1. Al$_{3}$Ir in P6$_{3}$/mmc, hexagonal, freestanding [10$\bar{1}$0]-oriented nanowire, 0.79 nm in diameter,, 24 atoms per repeat, as Al18Ir6, 300 K, current along the wire: r2SCAN (remark: not checked against measurements) ballistic conductance 3.98 G₀, area-specific ballistic conductance G$_{bal}$/A 0.622 ×10¹⁵ S/m², bulk-normalized ballistic conductance per area 2.66, conductivity ratio σ/σ$_{bulk}$ assuming equal, constant relaxation times 2.05